Computed values

Calculations on LiCsSO<sub>4</sub> (space group #159) with r2SCAN0 yield a calculated least direct gap of 8.41 eV, a density of 3.48 g/cm³ and an energy above competing phases of 9 meV/atom.